Crystal; Space group; System; experimental value; Functional; Result
ZnBe2S3; I-4m2; temperature: 300; -; Boltzmann equation in r²SCAN; "avg. lattice thermal conductivity (LTC) at 300 K with the r2SCAN meta-GGA 29.2 W m⁻¹ K⁻¹; lowest directional κ_L at 300 K (r2SCAN, phonon BTE) 18.04 W m⁻¹ K⁻¹; anisotropy factor κ_lat(max)/κ_lat(min) at T = 300 K from the BTE with the r2SCAN meta-GGA 1.93; average phonon linewidth-to-frequency ratio at 300 K from the Boltzmann transport equation with r2SCAN 0.63 %; fraction of the phonon thermal conductivity carried by interband tunneling at 300 K (r2SCAN BTE) 0.48 %"
BeK₂Si₄; No. 216; -; -; r2SCAN; atomic volume 22.7 Å³ per atom
Cs6K4Pd3Pt2C10; C2/m; -; -; HSE06; "calculated direct band gap 2.24 eV; calculated electronic band gap E_g with SOC included 2.06 eV"
As₂Nb₃Te₂; No. 164; -; -; r²SCAN+rVV10; formation enthalpy -0.65 eV/atom
Al₂B₂GeO₁₂Sr₂Ti; No. 147; -; -; r2SCAN; bulk elastic modulus 119 GPa
Ba2PbSbO6; C2/m; (101) surface; -; r2SCAN; work function φ 3.58 eV
PTa₂; No. 194; -; -; r2SCAN; "mass density 12.97 g/cm3; cohesive energy 6.89 eV/atom; density of states at the Fermi level 0.801 per eV per atom"
Al₂MgO₄ spinel; No. 227; temperature: 300; thermal conductivity = 15 W/(m K) (ceramic); Boltzmann equation in r²SCAN; "avg. lattice thermal conductivity (LTC) at 300 K with the r2SCAN meta-GGA 35.8 W m⁻¹ K⁻¹; lowest directional κ_L at 300 K (r2SCAN, phonon BTE) 35.79 W m⁻¹ K⁻¹; anisotropy factor κ_lat(max)/κ_lat(min) at T = 300 K from the BTE with the r2SCAN meta-GGA 1.00; average phonon linewidth-to-frequency ratio at 300 K from the Boltzmann transport equation with r2SCAN 0.77 %; fraction of the phonon thermal conductivity carried by interband tunneling at 300 K (r2SCAN BTE) 3.38 %"
Hg3ZnS4; I-42m; temperature: 300; -; r2SCAN; "largest eigenvalue of κ_lat (r2SCAN, phonon BTE, T = 300 K) 0.62 W m⁻¹ K⁻¹; average lattice thermal conductivity κ_L at 300 K without isotope scattering (Boltzmann transport equation, r2SCAN) 0.60 W m⁻¹ K⁻¹; 4-phonon to total scattering rate ratio for heat-carrying modes (phonon BTE, r2SCAN, 300 K) 37.7 %; Λ at κ_cum/κ_L = 0.5 (r2SCAN phonon BTE, 300 K) 13.5 nm; κ_L along a at 300 K (BTE, r2SCAN) 0.62 W m⁻¹ K⁻¹; b-axis κ_l at T = 300 K obtained by solving the BTE with the r²SCAN functional 0.62 W m⁻¹ K⁻¹"
NbO₁₀VWZr; No. 3; carriers: holes; -; HSE06 with spin-orbit coupling where it matters, at 300 K; HSE06 density-of-states hole mass m_dh 3.92 m0
Hf₂NiS₄; No. 227; -; -; Boltzmann transport at a constant relaxation time (r²SCAN's bands fitted to HSE06's, with spin-orbit coupling); "(S²σ)_max for electron doping (CRTA, τ = 10 fs, T = 300 K) 16.8 μW/(cm K²); maximum n-type power factor along the best axis at 300 K (τ = 10 fs) 16.8 μW/(cm K²); (S²σ)_max for hole doping (CRTA, τ = 10 fs, T = 300 K) 18.3 μW/(cm K²); (S²σ)_max for hole doping along the highest-PF axis (CRTA, τ = 10 fs, T = 300 K) 18.3 μW/(cm K²); intrinsic (undoped) thermoelectric power at 300 K 32 uV/K; transport effective mass of electrons for n = 10²⁰ cm⁻³ at 300 K 0.54 m0"
Fe₃H₆NaO₁₄S₂; No. 5; -; -; r²SCAN+U; formation enthalpy -1.54 eV/atom
As₄Ga₂In₂TeZn; No. 160; -; -; G0W0@r²SCAN, with spin-orbit coupling where it matters, averaged at 300 K, over all directions; average electron effective mass (G0W0) 0.05 m0
MoRe; No. 131; -; -; r2SCAN; atomic volume 15.3 Å³ per atom
MoSiTc₂; No. 123; (104) face; -; PBEsol; work function φ 4.77 eV
BaBr₃Cl₁₁W₆; No. 159; -; -; r2SCAN; "shear elastic modulus 6 GPa; Young's modulus of elasticity 16 GPa"